Compound	Space group	Theory	Computed G0W0+SOC direct band gap [eV]	Lowest direct bandgap relative to the fundamental bandgap (one-shot GW with spin-orbit interaction) [eV]
CdIn2SnP4	I-42m	G0W0@r²SCAN (with r²SCAN's spin-orbit coupling added)	1.23	0.00